Computed values

TaWCr2 (No. 225)
functional: DFT (r2SCAN)
imaginary part of the dielectric constant due to interband transitions at 3 eV: 27
imaginary part of the dielectric constant due to interband transitions at 5 eV: 16

Sr7Sn3N2 (No. 65)
functional: DFT (r2SCAN)
imaginary part of the dielectric constant due to interband transitions at 0.5 eV: 6.3
imaginary part of the dielectric constant due to interband transitions at 0.75 eV: 5.2
imaginary part of the dielectric constant due to interband transitions at 1 eV: 5.5
imaginary part of the dielectric constant due to interband transitions at 1.25 eV: 8.4
imaginary part of the dielectric constant due to interband transitions at 1.5 eV: 15
imaginary part of the dielectric constant due to interband transitions at 2 eV: 11

NaPtCd2 (Fm-3m)
functional: DFT (r2SCAN)
imaginary part of the dielectric constant due to interband transitions at 3 eV: 11
imaginary part of the dielectric constant due to interband transitions at 5 eV: 3.4

Pd6CuGa (No. 123)
functional: DFT (r2SCAN)
imaginary part of the dielectric constant due to interband transitions at 0.5 eV: 103
imaginary part of the dielectric constant due to interband transitions at 0.75 eV: 65
imaginary part of the dielectric constant due to interband transitions at 1 eV: 28
imaginary part of the dielectric constant due to interband transitions at 1.25 eV: 24
imaginary part of the dielectric constant due to interband transitions at 1.5 eV: 23
imaginary part of the dielectric constant due to interband transitions at 2 eV: 19

PdNb4S8 (No. 194)
functional: DFT (r2SCAN)
imaginary part of the dielectric constant due to interband transitions at 3 eV: 12
imaginary part of the dielectric constant due to interband transitions at 5 eV: 11

CoPtCuGa (No. 216)
functional: DFT (r2SCAN)
imaginary part of the dielectric constant due to interband transitions at 0.5 eV: 48
imaginary part of the dielectric constant due to interband transitions at 0.75 eV: 71
imaginary part of the dielectric constant due to interband transitions at 1 eV: 52
imaginary part of the dielectric constant due to interband transitions at 1.25 eV: 30
imaginary part of the dielectric constant due to interband transitions at 1.5 eV: 22
imaginary part of the dielectric constant due to interband transitions at 2 eV: 13

Mg8Au2Sn (Cm)
functional: DFT (r2SCAN)
imaginary part of the dielectric constant due to interband transitions at 0.5 eV: 80
imaginary part of the dielectric constant due to interband transitions at 0.75 eV: 59
imaginary part of the dielectric constant due to interband transitions at 1 eV: 38
imaginary part of the dielectric constant due to interband transitions at 1.25 eV: 37
imaginary part of the dielectric constant due to interband transitions at 1.5 eV: 38
imaginary part of the dielectric constant due to interband transitions at 2 eV: 29

Hf2CuZn3 (No. 69)
functional: DFT (r2SCAN)
imaginary part of the dielectric constant due to interband transitions at 0.5 eV: 15
imaginary part of the dielectric constant due to interband transitions at 0.75 eV: 9.3
imaginary part of the dielectric constant due to interband transitions at 1 eV: 16
imaginary part of the dielectric constant due to interband transitions at 1.25 eV: 20
imaginary part of the dielectric constant due to interband transitions at 1.5 eV: 21
imaginary part of the dielectric constant due to interband transitions at 2 eV: 15

CaLaPdAg (No. 216)
functional: DFT (r2SCAN)
imaginary part of the dielectric constant due to interband transitions at 3 eV: 8.5
imaginary part of the dielectric constant due to interband transitions at 5 eV: 7.5

Ag3Au2Sn (No. 70)
functional: DFT (r2SCAN)
imaginary part of the dielectric constant due to interband transitions at 3 eV: 6.7
imaginary part of the dielectric constant due to interband transitions at 5 eV: 4.4

AuSn4SeS2 (No. 10)
functional: DFT (r2SCAN)
imaginary part of the dielectric constant due to interband transitions at 0.5 eV: 65
imaginary part of the dielectric constant due to interband transitions at 0.75 eV: 34
imaginary part of the dielectric constant due to interband transitions at 1 eV: 31
imaginary part of the dielectric constant due to interband transitions at 1.25 eV: 32
imaginary part of the dielectric constant due to interband transitions at 1.5 eV: 32
imaginary part of the dielectric constant due to interband transitions at 2 eV: 23

Ta6W5Ga (Immm)
functional: DFT (r2SCAN)
imaginary part of the dielectric constant due to interband transitions at 0.5 eV: 76
imaginary part of the dielectric constant due to interband transitions at 0.75 eV: 54
imaginary part of the dielectric constant due to interband transitions at 1 eV: 38
imaginary part of the dielectric constant due to interband transitions at 1.25 eV: 37
imaginary part of the dielectric constant due to interband transitions at 1.5 eV: 33
imaginary part of the dielectric constant due to interband transitions at 2 eV: 27